First-principles data

* BaPd3Ga (space group Cm): r²SCAN plasma energy 3.38 eV, root-mean-square Fermi velocity 5.07 ×10⁵ m/s, resistivity–mean free path product (ρλ) 22.7 ×10⁻¹⁶ Ω m², minimum unscreened plasma frequency 3.05 eV, maximum Drude plasma frequency 3.80 eV, ρ_0λ along the best axis 18.1 ×10⁻¹⁶ Ω m²